{"formula": "CuAl2", "sg": "I4/mcm", "case": "(001) surface, outer planes as cut: Al4/Cu2/Al4/Cu2 at depths of 0.0/1.2/2.4/3.7 Å, axes: 6.0 × 6.0 × 4.9 Å", "xc": "RPBE//rev-vdW-DF2", "remark": "not checked against measurements", "vacuum work function [eV]": 3.83}
{"formula": "hexagonal pentatitanium trisilicide (Ti5Si3)", "sg": "P63/mcm, hexagonal", "case": "(10-10) face, outer planes as cut: Ti2/Ti2/Si2/Si2 at depths of 0.0/0.5/0.9/2.3 Å", "xc": "rev-vdW-DF2", "remark": "not checked against measurements", "vacuum work function [eV]": 3.92, "experimental value": "Ti5Si3 (P63/mcm): work function = 3.71 eV"}